PET-OMat-S (machine-learned potential) run on D03-ordered Fe₃Al, +1.5% axial strain in the [110] direction finished: volume per atom = 12 Å3/atom